First-principles data

Q: What does DD-PBE0 on HSE06 geometries give for the Ca-Ge pair (Ca_Al–Ge_Al) in alpha-Al₂O₃ (R-3c, No. 167) (charge +1, spin 1/2, about C1 symmetry, nucleus: O with 4 Al at 1.87 to 2.18 Å and 1 O at 2.12 Å, with the most spin)?
A: The a_iso(¹⁷O) is -66.2 MHz, the anisotropic ¹⁷O hyperfine coupling constant b (A∥ = a + 2b) is -83.7 MHz, the CQ(¹⁷O) is -8.73 MHz and the Voronoi spin population of the atom is 0.507 electrons.

Task: estimate the PBEsol on HSE06 geometries result for Fe on Ge's site in rutile GeO2 (P42/mnm) (charge -1, spin 5/2, about D2h symmetry, nucleus: O with 2 Ge at 1.84 to 1.85 Å and 1 Fe at 1.96 Å, 1.96 Å from the atom with the most spin, mean of 4 alike).
Answer: a_iso(¹⁷O) -13.1 MHz, anisotropic ¹⁷O hyperfine coupling constant b (A∥ = a + 2b) -2.24 MHz and Voronoi spin population of the atom 0.141 electrons

Q: What does r2SCAN on HSE06 geometries give for the Al-Li pair (Al_Ga–Li_Ga) in β-Ga₂O₃ (charge +1, spin 3/2, on the Ga site with 4 O at a mean 1.84 Å and the Ga site with 6 O at a mean 2.00 Å, about C1 symmetry, nucleus: O with 3 Ga at 1.85 to 2.00 Å, 4.98 Å from the atom with the most spin) (remark: the ground state is unsure; in a test radical the isotropic part was over 25% off the all-electron value)?
A: The a_iso(¹⁷O) is -14.2 MHz and the anisotropic ¹⁷O hyperfine coupling constant b (A∥ = a + 2b) is -9.82 MHz.

Task: estimate the PBEsol on HSE06 geometries result for the Sn-N pair (Sn_Hf–Nᵢ) in monoclinic HfO₂ (charge 0, spin 1/2, about C1 symmetry, nucleus: O with 3 Hf at 2.09 to 2.18 Å, 2.59 Å from the atom with the most spin).
Answer: a_iso(¹⁷O) -6.79 MHz, anisotropic ¹⁷O hyperfine coupling constant b (A∥ = a + 2b) -5.09 MHz, CQ(¹⁷O) 1.34 MHz and Voronoi spin population of the atom 0.032 electrons

Task: estimate the PBEsol on HSE06 geometries result for substitutional Tc on the Zr site (Tc_Zr) in monoclinic ZrO₂ (charge +1, spin 1, about C1 symmetry, nucleus: O with 1 Tc at 2.09 Å and 3 Zr at 2.19 to 2.34 Å, 2.09 Å from the atom with the most spin).
Answer: a_iso(¹⁷O) -1.64 MHz, anisotropic ¹⁷O hyperfine coupling constant b (A∥ = a + 2b) 3.08 MHz, CQ(¹⁷O) -3.47 MHz and Voronoi spin population of the atom 0.065 electrons

Q: What does DD-PBE0 on HSE06 geometries give for the Sc-Ta pair (Sc_Hf–Ta_Hf) in ordered Hf₀.₅Zr₀.₅O₂ (Pc, No. 7) (polar orthorhombic phase, Hf and Zr in alternate (001) planes, charge -1, spin 1/2, about C1 symmetry, nucleus: O with 1 Ta at 2.05 Å, 2 Zr at 2.10 to 2.20 Å and 1 Sc at 2.39 Å, 2.05 Å from the atom with the most spin)?
A: The a_iso(¹⁷O) is 2.54 MHz, the anisotropic ¹⁷O hyperfine coupling constant b (A∥ = a + 2b) is -2.54 MHz, the CQ(¹⁷O) is -1.32 MHz and the Voronoi spin population of the atom is 0.024 electrons.

Task: estimate the HSE06 result for the B-B pair (B_Si–B_Si) in hafnon (HfSiO₄) (charge -1, spin 1/2, about C1 symmetry, nucleus: O with 1 B at 1.63 Å and 2 Hf at 2.31 to 2.32 Å, with the most spin) (remark: this charge is never the stable one).
Answer: a_iso(¹⁷O) -54.4 MHz, anisotropic ¹⁷O hyperfine coupling constant b (A∥ = a + 2b) -127 MHz, CQ(¹⁷O) -13.2 MHz, ηQ 0.45, Voronoi spin population of the atom 0.850 electrons and PAW-sphere s spin population of the atom 0.013 electrons

Q: What does PBEsol on HSE06 geometries give for the Sc-Sc pair (Sc_Mg–Sc_Mg) in MgO (charge 0, spin 1, about D2h symmetry, nucleus: O with 5 Mg at 2.07 to 2.12 Å and 1 Sc at 2.25 Å, 2.25 Å from the atom with the most spin, mean of 4 alike)?
A: The a_iso(¹⁷O) is -0.64 MHz, the anisotropic ¹⁷O hyperfine coupling constant b (A∥ = a + 2b) is -0.60 MHz and the Voronoi spin population of the atom is 0.020 electrons.

Q: What does PBEsol on HSE06 geometries give for P on Si's site next to Zr on Si's site in α-quartz SiO2 (P3221) (charge 0, spin 1/2, about C1 symmetry, nucleus: O with 1 P at 1.58 Å and 1 Zr at 1.99 Å, 1.58 Å from the atom with the most spin) (remark: this charge is never the stable one)?
A: The a_iso(¹⁷O) is -12.3 MHz, the anisotropic ¹⁷O hyperfine coupling constant b (A∥ = a + 2b) is -3.47 MHz, the CQ(¹⁷O) is -4.93 MHz and the Voronoi spin population of the atom is 0.022 electrons.